DFT results

Crystal, Case, Method, Remark, Result
amorphous phase of In-Ga-Zn-O with 4:2:3 cation stoichiometry, "O atom (bonded to 1 In, 2 Ga and 1 Zn; 2.90 Å from the defect) at an O vacancy holding one H (charge -1; as H on metal; the missing O was bonded to 3 In; nearest metals In at 1.7 Å, In at 2.1 Å, In at 2.3 Å, Ga at 3.0 Å and Zn at 3.1 Å)", r2SCAN meta-GGA, "such values missed their lab check; a learned potential made the glass; it may ionize in a larger cell; metals trap two of the electrons, and in HSE06 such forms are almost never as stable as charge +1", electric quadrupole coupling constant C_Q of the O-17 nucleus 3.18 MHz; asymmetry η_Q of the quadrupole coupling tensor 0.31
low-density amorphous InGaZnO₄ (4.75 g/cm³), "O atom (bonded to 4 Zn; 3.82 Å from the defect) at interstitial H (charge -1; as a hydroxyl; nearest metals Zn at 2.4 Å, In at 2.5 Å, Zn at 2.5 Å, Zn at 2.9 Å and Ga at 3.1 Å)", LAK on r2SCAN geometries, "such values missed their lab check; a learned potential made the glass; metals trap two of the electrons, and in HSE06 such forms are almost never as stable as charge +1", electric quadrupole coupling constant C_Q of the O-17 nucleus 1.53 MHz